DFT-r2SCAN predicts that BiSbSe₂Te (space group R3m, #160) (carriers: electrons, per-atom: 0.05) (remark: the doped crystal may be unstable) has a superconducting temperature with 0.05 electrons per atom in r2SCAN of 1.2 K, a superconducting temperature by anisotropic theory with 0.05 electrons per atom in r2SCAN of 1.2 K, an electron-phonon coupling λ with 0.05 electrons per atom in r2SCAN of 0.56 and a logarithmic mean energy of the phonons that couple with 0.05 electrons per atom in r2SCAN of 7.0 meV.